Computed values

| Compound | Space group | Case | Theory | Result |
|---|---|---|---|---|
| Ga4As3Sb | Amm2 | neutral As vacancy (site 1 of 2), 32-atom cell | DFT-PBEsol | average outward breathing displacement of the defect's nearest neighbours -0.205 Å; maximum displacement of a host atom from its unrelaxed position 1.050 Å |
| Ti2O | - | (10-10) surface slab, roughly 10 Å in thickness, outermost Ti sites occupied by Ge | PW91 | theoretical band gap 0.0 eV |